We ran a sum over the Fermi surface (r2SCAN on LDA's structure, without spin-orbit coupling) on SrMgSi (P4/nmm) and found that its net transport spin polarization along the majority-spin direction is 0.0 %.
We ran r2SCAN+rVV10 on tetragonal Y2Tl3O2 (I4/mmm) and found that its net transport spin polarization along the majority-spin direction is 0.0 %, its square root of the Fermi-surface average of v_F² is 9.58 10⁵ m/s, its lowest plasma frequency ωp along any direction is 0.70 eV, its ρλ figure of merit is 17.8 10⁻¹⁶ Ω m², its ρλ along the best axis is 12.0 10⁻¹⁶ Ω m² and its highest ρλ among the transport axes is 908.3 10⁻¹⁶ Ω m².
We ran r2SCAN+rVV10 on NiAs-type NiBi and found that its net transport spin polarization along the majority-spin direction is 0.0 %, its square root of the Fermi-surface average of v_F² is 6.94 10⁵ m/s, its lowest plasma frequency ωp along any direction is 5.69 eV, its ρλ figure of merit is 9.2 10⁻¹⁶ Ω m², its ρλ along the best axis is 8.3 10⁻¹⁶ Ω m² and its highest ρλ among the transport axes is 11.5 10⁻¹⁶ Ω m².
We ran r2SCAN+rVV10 on orthorhombic Ca7TlIn2N2 (Cmmm) and found that its net transport spin polarization along the majority-spin direction is 0.0 %, its square root of the Fermi-surface average of v_F² is 4.67 10⁵ m/s, its lowest plasma frequency ωp along any direction is 2.23 eV, its ρλ figure of merit is 22.9 10⁻¹⁶ Ω m², its ρλ along the best axis is 14.3 10⁻¹⁶ Ω m² and its highest ρλ among the transport axes is 45.8 10⁻¹⁶ Ω m².